Computed values

When the nitrogen-silver pair (NO–AgZn) in wurtzite zinc oxide (charge 0, spin 1, about C1 symmetry, nucleus: Zn with 3 O at 1.95 to 1.98 Å and 1 N at 1.98 Å, 1.98 Å from the atom with the most spin) is calculated with HSE06 (remark: the ground state is unsure; the isotropic part lacks core polarization), the principal ⁶⁷Zn hyperfine value (smallest in size) is -6.63 MHz, the principal ⁶⁷Zn hyperfine value (middle in size) is -12.2 MHz and the principal ⁶⁷Zn hyperfine value (largest in size) is -13.8 MHz.
We ran DD-PBE0 on HSE06 geometries on the scandium-gallium pair (ScZr–GaZr) in baddeleyite (zirconium dioxide) (charge state -1, total spin 1/2, approximate point group C1) (remark: this charge is never the stable one) and found that its net spin on all the Ga atoms is -0.01 electrons, its net spin on all the O atoms is 1.03 electrons, its net spin on all the Sc atoms is -0.01 electrons and its net spin on all the Zr atoms is -0.02 electrons.
We ran DLPNO-CCSD(T)/CBS//B3LYP-D4 plus ωB97M-V/SMD solvation on the Ge–H cleavage reaction of GeH3-H with NH2O⁻ in water (3 extra explicit H2O, [etchant] = 1 M, direct, adduct-free alternative to the lowest pathway found) (remark: this method missed its lab check; ωB97M-V's barriers for Ge and SiGe are far above those from measured etch rates) and found that its Gibbs energy barrier at 25 °C (largest rise from the reactants or any minimum reached first) is 140.8 kJ/mol.
When the band of the umbrella of CH3 bonded to Al (one mode per cell) at the reacting site after the step AlMe3 → AlMe2* + Me* on bare Rh(111) (1.0 nm² cell) is calculated with rev-vdW-DF2 (remark: not checked against measurements; the product may have lower forms), the infrared intensity (per cell, field normal to the surface) is 5.7 km/mol.